Compound  Space group  Case  Method  Remark  Result
H2 on Si-terminated Mo3Si(110) with 8.9 preadsorbed Si atoms per nm²  -  supercell area of 1.35 nm²  RPBE//rev-vdW-DF2  the same calculation in rev-vdW-DF2 missed its lab check on clean surfaces  adsorption energy (negative values indicate binding) 0.02 eV
alpha-cristobalite SiO2 (101) surface carrying 4.9 × 10¹⁴ single silanols/cm²  -  band of the S-H stretch of weakly hydrogen-bonded SH bonded to Mo (one mode per cell) at the reacting site after the step O-MoOCl3* + H2S → O-MoOCl2(SH)* + HCl (earlier: MoOCl4 binds at O-H and loses Cl as HCl), 1.6 nm² surface cell  DFT (PBEsol)  not checked against measurements; the product may have lower forms  IR band intensity per simulation cell (electric field along the surface normal) 5.2 km/mol
reaction Ta(NH3)(Cp)* → Ta(NH2)(Cp)* + H* on N-terminated ε-TaN(10-11)  -  -  r2SCAN+rVV10//rev-vdW-DF2  the same calculation in rev-vdW-DF2 missed its lab check; the barrier may be far too high, as the path may not begin at the reactant's lowest pose  forward barrier Ea,fwd, referenced to the adsorbed reactant 1.02 eV
Si(100)-(2×1), with one Cl on each dimer atom  -  F atom (bonded to Si of the surface; 2.0 Å below the adsorbate-free surface's top heavy atom) of reacted SF4 (split into F2S (with no bond to the surface) and 2 × F (on Si)), coverage 0.85 per nm²  r2SCAN on r2SCAN+rVV10 geometries  other products may be lower  Bader atomic charge q(F) in the electronic ground state -0.89 e; final-state Bader charge of F, including the core-hole charge -0.11 e; adsorbate Bader electron gain in the core-hole state (overstates charge transfer) 0.17
near-interface O vacancy at SiO2 on fully relaxed Si0.25Ge0.75(001)  -  4.0 Å from interface 1 in a-SiO2, coordinated by 2 Si  TASK  one site in one model; one charge is only metastable; not converged with the cell's size; the same calculation in HSE06 missed its lab check  energy of the +2/+1 transition level relative to the valence-band edge of Si0.25Ge0.75 -1.16 eV; energy of the +2/0 transition level relative to the valence-band edge of Si0.25Ge0.75 -2.21 eV
vacuum-separated HfO2 (100) slab containing 8 cation planes and constructed from the tetragonal structure (space group P42/nmc)  -  Miller indices referred to a 3.6 × 3.6 × 5.2 Å cell, 4 H2O adsorbed per 37 Å² surface cell on each side  one-shot HSE06 on r2SCAN+rVV10 orbitals and geometries  not checked against measurements; it may have no barrier to the lower form; some molecules are loosely bound and turn easily; sensitive to the arrangement of H; only metastable; the k-mesh can miss a band edge  electron affinity from the bulk CBM at the surface with the lower vacuum level 1.68 eV
selenium-doped AlSb (F-43m) with a dopant concentration of 2.7×10²⁰ atoms/cm³ (1.56% of the antimony replaced)  -  neutral dopant repeated periodically, cell clamped at the dopant-free r2SCAN+rVV10 lattice, SO coupling ignored  DFT (r2SCAN)  not checked against measurements; its carriers are neither clearly free nor bound; the conduction band edge is ill-defined  change in energy on doping of the lowest level arising from the conduction band edge splitting -0.091 eV; CB-edge spectral weight in the lowest split level 51 %; dopant-induced shift of the second-lowest CBM sublevel 0.064 eV; unfolding weight of the second CBM sublevel in order of increasing energy 48 %
cubic InP  #216  Si-on-P substitution (Si(P)), charge 0, spin 1/2, about Cs symmetry, nucleus: Si with 4 In at 2.55 to 2.65 Å, part of the defect and with the most spin  PBEsol on HSE06 geometries  sensitive to the k-mesh; the isotropic part lacks core polarization  ²⁹Si a_iso -12.1 MHz; ²⁹Si dipolar hyperfine coupling T (A∥ = a_iso + 2T) -18.2 MHz
Ta at the Σ3 (112)[1-10] symmetric tilt grain boundary (coherent twin) in bcc W  -  1.36 solute atoms per nm²  DFT (PBEsol)  the same calculation in r2SCAN missed its lab check; the solute's site lies off the boundary plane  impurity segregation energy at its preferred segregation site, relative to its preferred site in bulk tungsten (negative if bound) 0.04 eV
AlN:Te (P63mc, [Te] = 1.3×10²¹ cm⁻³, 2.78% of N sites)  -  neutral-dopant supercell, cell held at the pristine r2SCAN lattice, mirror-only site symmetry, spin-orbit coupling omitted  LAK on r2SCAN geometries  not checked against measurements; the valence band edge is ill-defined  theoretical first moment of the lowest majority-spin in-gap impurity band above the VBM 0.60 eV; theoretical lower edge of the lowest majority-spin in-gap impurity band relative to the VBM 0.21 eV; theoretical top of the lowest impurity band in the majority-spin channel in the band gap, measured from the valence band maximum 1.05 eV; electron occupancy of the lowest spin-up (majority) impurity band in the gap 100 %; Te weight of the lowest majority-spin impurity band in the band gap 40 %; fraction on the neighbours of Te of the lowest majority-spin impurity band in the gap 8 %
uncovered (110) face of tantalum  -  surface Ta atom (bonded to H and 10 Ta; level with the adsorbate-free surface's top heavy atom) beside reacted SiH2I2 (split into SiH (on Ta), H (on Ta) and 2 × I (on Ta)), adsorbate coverage of 0.81 per nm²  PBEsol ΔSCF on r2SCAN+rVV10 geometries  its lab check passed, but had no case like this; other products may be lower  Ta 4f7/2 binding energy (referenced to the Fermi level, calibrated to one measured line) 21.86 eV; Ta 4f7/2 relative binding energy (substrate line set to zero) 0.29 eV
wurtzite AlN  P63mc  S on N's site next to Zr on Al's site, charge +1, spin 1/2, about Cs symmetry  PBEsol on HSE06 geometries  -  total spin-up minus spin-down population of the Al atoms 0.21 electrons; total spin-up minus spin-down population of the N atoms 0.21 electrons; total spin-up minus spin-down population of the S atoms 0.07 electrons; total spin-up minus spin-down population of the Zr atoms 0.51 electrons
HCN adsorbed on Al/Ru-terminated RuAl(110)  -  -  optB88-vdW//rev-vdW-DF2  the same calculation in rev-vdW-DF2 missed its lab check  adsorption energy (negative values indicate binding) -2.16 eV; ΔE_form with CH4, NH3 and H2 gases as the energy reference 0.94 eV
Mg-doped Si3Ge (P-4m2, 6.25% of Ge sites substituted, 7.5×10²⁰ cm⁻³)  -  neutral dopants arranged periodically in an ordered alloy, fixed undoped r2SCAN cell, without spin-orbit interaction  DFT (r2SCAN)  not checked against measurements; its carriers are neither clearly free nor bound  energy of the conduction valley at 0.33 along Γ→Z above the CBM, undoped host 0.189 eV; shift on doping of the conduction valley located 0.33 of the way from Γ to Z relative to the conduction band minimum -0.040 eV
PSG with a 1:8 P:Si atomic ratio (modeled as Si32P4O74)  -  reaction P=O + H2 → P(H)-OH of one molecule with one P=O bond, for one 1.45 Å P=O bond chosen for a low-energy transition state, attacked P bonded to 4 O, double-bonded O to 1 P  PBE0-D3(BJ) on r2SCAN+rVV10 geometries  the same calculation in r2SCAN+rVV10 missed its lab check on reaction energies; the glass is a bond-switching model  energy of reaction from the separated gas molecule and glass, negative when energetically favored 0.41 eV
diamond (Fd-3m structure) in which indium substitutes for 3.12% of the carbon atoms (5.5×10²¹ impurities per cubic centimeter)  -  periodic charge-neutral doping, pristine r2SCAN lattice constants, SOC not included  DFT (r2SCAN)  not checked against measurements; its carriers are neither clearly free nor bound; the valence band edge is ill-defined  theoretical band center of the In p-derived in-gap state above the valence band edge 0.42 eV; theoretical bottom of the In p level in the gap, above the valence band edge 0.04 eV; theoretical In p gap-level top, E − EV 0.85 eV; occupation of the In p level between the VBM and CBM 100 %; In character of the In p-like in-gap state 28 %
non-crystalline In–Ga–Zn oxide with [In]:[Ga]:[Zn] = 2:1:3  -  O atom (bonded to 3 In and 1 Zn; 2.49 Å from the defect) at interstitial H (charge +1; as a hydroxyl; nearest metals Zn at 2.4 Å, In at 2.5 Å, Zn at 2.7 Å, In at 2.7 Å and Ga at 3.0 Å)  DFT (r2SCAN)  such values missed their lab check; a learned potential made the glass; includes a lasting rearrangement of the glass  ¹⁷O quadrupolar coupling constant C_Q 2.75 MHz; EFG asymmetry parameter η 0.70
otherwise clean Ge(001)-2×1  -  reaction SbH2* → SbH* + H* (decomposition of an adsorbed fragment; the group's H moves to a surface Ge atom that is bonded to its site, and its Sb atom bonds to a surface Ge atom that is bonded to its site) at neighbouring atoms of two dimers in one row (Ge-SbH2 and Ge-H), 2.56 nm² cell  r2SCAN+rVV10  not checked against measurements  ΔE_rxn, product at the best site found -0.65 eV
Ni2Si  #62  vacancy-mediated migration of Mg, Ni-site species + V_Ni pair, cell setting b < a < c, chemical-potential range cut off by elemental precipitation or spontaneous vacancies, stability against other compounds not imposed  optB86b-vdW on r2SCAN geometries  the same calculation in r2SCAN missed its lab check; diffusion in real samples may be far faster  diffusion activation energy at the equilibrium vacancy concentration under Ni-rich conditions 2.37 eV; diffusion activation energy at the equilibrium vacancy concentration under Si-rich conditions 1.57 eV
In-Ga-O in the amorphous phase (In:Ga at. ratio 1:2)  -  O atom (bonded to 1 In and 2 Ga; 2.56 Å from the defect) at an O vacancy holding one H (charge -1; as H on metal; the missing O was bonded to 1 In and 2 Ga; nearest metals Ga at 1.6 Å, In at 1.7 Å, Ga at 2.1 Å, Ga at 3.2 Å and Ga at 3.8 Å)  LAK on r2SCAN geometries  such values missed their lab check; a learned potential made the glass; metals trap two of the electrons, and in HSE06 such forms are almost never as stable as charge +1  ¹⁷O quadrupolar coupling constant C_Q 4.01 MHz
amorphous In-Ga-Zn oxide (In:Ga:Zn = 2:3:1)  -  Ga atom (with a share of the trapped electrons; neighbours O at 1.86, 1.90 and 1.93 Å; nearest metal In at 2.69 Å; 4.2 Å from the defect) at an O vacancy holding one H (charge -1; as H on metal; the missing O was bonded to 1 In, 1 Ga and 2 Zn; nearest metals Zn at 1.8 Å, Zn at 1.9 Å, Ga at 2.1 Å, In at 2.4 Å and In at 3.4 Å)  HSE06 ΔSCF on r2SCAN geometries  not checked against measurements; a learned potential made the glass; metals trap two of the electrons, and in HSE06 such forms are almost never as stable as charge +1; without the cell's charged background, about 0.2 eV higher per unit of positive charge  Ga 2p core-level shift (CLS) from the mean Ga binding energy in the pristine film -0.63 eV
4H-SiC  -  complex formed by a vanadium-on-Si substitution and Si on the C site, 4H polytype, charge +3, Cs symmetry, local vibrational mode: the highest of 4, mainly a stretch of C-Si  RPBE at r2SCAN's lattice  may lie within the host's longitudinal optical band  wave number within the harmonic approximation 980 cm-1
elementary step cyclo[C(CH3)(O)CHCHCHCH]* → (MeCp)* + O* on (111)-oriented Pt  -  -  optB88-vdW//rev-vdW-DF2  not checked against measurements  reaction energy for separately adsorbed reactants and products -0.13 eV
reactant complex of the gas-phase abstraction Cu(hfac)(vtms) + CH3 → Cu(Si(CH2)(CH3)2(CHCH2))(hfac) + CH4  -  doublet; hfac: hexafluoroacetylacetonate, vtms: vinyltrimethylsilane, SiC5H12  r2SCAN-D4//ωB97X-D3(BJ)  not checked against measurements  enthalpy relative to the separated reactants at 298 K -14.3 kJ/mol
Ga-substituted polar orthorhombic Hf0.5Zr0.5O2 with Ga on 12.5% of cation sites and 3.12% of the O sites vacant to compensate it  -  uniform cation-plane-crossing switching path through Pbcm (oxygen crosses), (001) film, ε_biax = -2%, one quasirandom Hf14Zr14Ga4O62 cell  HSE06 on r2SCAN+rVV10 geometries  includes an atom's hop to another site  theoretical VBM–CBM gap (at the transition state) 5.18 eV
In-Zn-O in the amorphous phase (In:Zn at. ratio 1:5)  -  Zn atom (bonded to 4 O; 4.00 Å from the defect) at an O vacancy holding one H (charge +1; as H on metal; the missing O was bonded to 4 Zn; nearest metals Zn at 1.9 Å, Zn at 2.0 Å, Zn at 2.1 Å, Zn at 3.1 Å and Zn at 3.1 Å)  DFT (r2SCAN)  not checked against measurements; a learned potential made the glass; without the cell's charged background, about 0.2 eV higher per unit of positive charge; with the core hole its sign may differ  initial-state Zn 1s core-level binding energy shift relative to the Zn average in the defect-free film -0.03 eV; initial-state contribution to the Zn 1s binding energy shift, referenced to the same atom with no defect present 0.09 eV
a regular Hf-O bond near the interface of HfO2 on GaN(0001)  -  1.4 Å into the amorphous HfO2 from interface 1, the Ga face, (0001), of GaN against HfO2, total charge 0, reaction: among the atoms of Hf-O + H2, a step that breaks H-H and forms O-H, Hf-H and Hf-H  RPBE  one path at one site in one model; a more direct path may be much lower; not checked against measurements  TS energy referenced to the separated reactants, neutral site and gas-phase H2 2.54 eV
uncovered (111) face of copper  -  O atom (bonded to C and Si; one of 2 alike) of intact adsorbed Si(OMe)4, adsorbate coverage of 1.14 per nm²  r2SCAN on r2SCAN+rVV10 geometries  -  Bader atomic charge q(O) in the electronic ground state -1.38 e
reaction SiCl* → Cl* + Si* on Ru/Si-terminated CsCl-type RuSi(110) precovered with 6.2 P per nm²  -  supercell area of 0.97 nm²  harmonic transition-state theory on rev-vdW-DF2  this method missed its lab check on clean surfaces' barriers; the surface itself rearranges; the barrier may be too high, as the path starts above the reactants' lowest state  log10 kb (s⁻¹ per site, unit coverages) at 300 °C 12.6
amorphous In-Ga-Zn oxide (In:Ga:Zn = 2:1:2)  -  O atom (bonded to 2 Ga and 1 Zn; 2.86 Å from the defect) at an O vacancy with one H 3.2 Å away (charge -1; as H on metal; the missing O was bonded to 1 In, 1 Ga and 2 Zn; the metals nearest to the vacant site are Ga at 1.5 Å, In at 1.9 Å, Zn at 2.2 Å, In at 3.0 Å and In at 3.6 Å)  HSE06 on r2SCAN geometries  such values missed their lab check; a learned potential made the glass; metals trap two of the electrons, and in HSE06 such forms are almost never as stable as charge +1  ¹⁷O quadrupolar coupling constant C_Q 5.53 MHz
HfZrO4  #7  complex formed by a W-on-Hf substitution and a Si-on-Hf substitution (W(Hf)–Si(Hf)), polar orthorhombic phase, Hf and Zr in alternate (001) planes, charge -1, spin 3/2, about C1 symmetry, nucleus: Zr with 7 O at 2.05 to 2.28 Å, 3.42 Å from the atom with the most spin  PBEsol on HSE06 geometries  not checked against measurements  quadrupolar coupling constant of ⁹¹Zr 14.1 MHz
Ga dangling bond back-bonded to three N atoms near the interface of SiO2 on the polar faces of GaN  -  0.7 Å into the GaN from interface 1, the Ga face, (0001), of GaN against SiO2, total charge 0, reaction: among the atoms of Ga-F + H2O, a step that breaks Ga-F, Ga-O and Ga-O and forms Ga-O, Ga-O and Ga-F  RPBE  one path at one site in one model; a more direct path may be much lower; not checked against measurements  energy of the transition state with respect to a lone neutral passivated site and a free H2O molecule 0.97 eV